Calculated properties

crystal & space group & system & method & remark & result \\
\hline
GeSbBr$_8$ & C2 & - & r2SCAN+rVV10 & - & formation energy -0.6 eV/atom \\
NbPTe3Se & P4/nmm & - & r2SCAN+rVV10 & - & ρ 6.39 g/cc; formation energy with respect to competing phases 210 meV per atom; E$_{coh}$ per atom 3.66 eV/atom; electronic DOS g(E$_F$) 0.69 per eV per atom \\
ScW$_2$N$_5$ & P-3 & - & r2SCAN meta-GGA & - & formation energy -0.9 eV/atom \\
Sc$_7$Zr$_3$S$_{12}$ & P-3 & - & r2SCAN+rVV10 & - & V/N 19 A^3/atom \\
Ti4In3B2 & Cmmm & - & r2SCAN meta-GGA & the magnetic order is undecided & total magnetic moment per atom 0.0 μB per atom \\
SrPtSe$_2$ & R-3 & - & r2SCAN meta-GGA & - & V/N 25 A^3/atom \\
Fe$_3$Ni & P6$_3$/mmc & (11-20) surface & r2SCAN meta-GGA & - & specific surface energy 2.2 J/m^2 \\
Li$_4$CoFeS$_4$ & Pm & - & r2SCAN meta-GGA & - & incompressibility 30 GPa \\
MgGa$_2$C$_2$ & P-3m1 & - & r2SCAN meta-GGA & - & V/N 18 A^3/atom \\
Li$_4$NbO$_5$ & P-1 & - & r2SCAN meta-GGA & - & calculated band-gap energy 1.1 eV \\
BiNbSbSe$_6$ & P-1 & - & r2SCAN+rVV10 & - & largest atomic magnetic moment 0.25 Bohr magnetons; saturation magnetisation μ_0M_s 0.00 T \\
Ti$_3$RuS$_6$ & R-3 & - & r2SCAN+rVV10 & - & total magnetic moment per atom 0.0 μB per atom \\
CoGeS$_3$ & I4$_1$/amd & - & r2SCAN meta-GGA & - & ρ 3.42 g/cc; formation energy with respect to competing phases 257 meV per atom; E$_{coh}$ per atom 3.70 eV/atom; electronic DOS g(E$_F$) 0.39 per eV per atom \\
ErZrSbO5 & Pbca & no spin & r2SCAN+rVV10 & 4f levels left out & calculated band-gap energy 3.6 eV \\
Fe$_2$AlSn & P-3m1 & - & r2SCAN meta-GGA & - & formation energy -0.1 eV/atom \\
PdGe$_2$ & Pnnm & - & r2SCAN meta-GGA & - & total magnetic moment per atom 0.0 μB per atom \\